| Compound | Symmetry | System | Functional | Remark | Result |
|---|---|---|---|---|---|
| KGdCuWO6 | P21 | - | r2SCAN | - | calculated bandgap energy 1.6 eV |
| Cu2CdGe3S8 | P2 | - | r2SCAN | - | D$_{calc}$ 3.99 g/cm3; energy relative to competing phases 36 meV/atom; E$_{coh}$ 3.57 eV/atom |
| trigonal NiIr$_2$Ge$_6$ | P$\bar{3}$m1, #164 | - | r2SCAN | - | E$_f$ -0.2 eV/atom |
| tetragonal ordered In$_{0.2}$Ga$_{0.8}$N(130) | I$\bar{4}$, #82 | - | r2SCAN | - | surface energy per unit area 2.4 J/m2 |
| tetragonal Pt$_2$Si(213) | I4/mmm, #139 | - | r2SCAN+rVV10 | - | surface energy per unit area 1.8 J/m2 |
| hexagonal ZnBe$_2$S$_3$(10$\bar{1}$0) | P6$_1$, #169 | - | r2SCAN | - | surface energy per unit area 0.6 J/m2 |
| orthorhombic MgSiSe$_3$ | Cmc2$_1$, #36 | - | rev-vdW-DF2 | - | volume 24 Å³/atom |
| Y3PdAu | R3 | interstitial H | r2SCAN | - | single-atom hydrogen binding energy in the host 1.05 eV; V(host + one H atom) − V(host) -0.9 Å^3; H-induced change in net cell magnetic moment (one atom added) 0.00 μ_B |
| Y(SeH)Se | Pmn21 | - | r2SCAN | - | D$_{calc}$ 4.35 g/cm3; energy relative to competing phases 34 meV/atom; E$_{coh}$ 4.23 eV/atom |
| orthorhombic CaMg$_5$MnO$_8$ | Immm, #71 | - | HSE06 | - | calculated bandgap energy 4.3 eV |
| trigonal Cu$_2$NiSi(01$\bar{1}$2) | P$\bar{3}$m1, #164 | spin-paired calculation | r2SCAN | perhaps lowered by a distortion | surface energy per unit area 1.1 J/m2 |
| tetragonal Fe$_5$Pt$_2$ | I4/mmm, #139 | - | r2SCAN | - | bulk modulus K 191 GPa |
| Ca3Y2Hf7In2Te5 | I4/mmm | - | PBEsol | - | bulk modulus K 69 GPa |
| monoclinic NiPd$_3$Cu$_2$In$_2$ | C2/m, #12 | - | r2SCAN | - | bulk modulus K 154 GPa |
| KPt3In5Ga | Pmmn | - | r2SCAN+rVV10 | - | net magnetic moment μ 0.0 μB per atom |
| hexagonal ordered MoTe$_{1.5}$S$_{0.5}$ | P6$_3$/mmc, #194 | - | r2SCAN+rVV10 | - | shear modulus 28 GPa; elastic modulus 69 GPa |